compound; space group; functional; result
RuOClF; Imm2; DFT-HSE06; sizes of the largest moments within atomic spheres (Ru) 0.79 μB
triclinic CrTa2F12; #2; DFT-HSE06; sizes of the largest moments within atomic spheres (Cr) 3.17 μB
monoclinic Na2BiSnCl8; #10; DFT-HSE06; "sizes of the largest moments within atomic spheres (Sn) 0.25 μB; sizes of the largest moments within atomic spheres (Cl) 0.12 μB"
triclinic Y4MgMn3O12; #2; DFT-HSE06; sizes of the largest moments within atomic spheres (Mn) 3.32 μB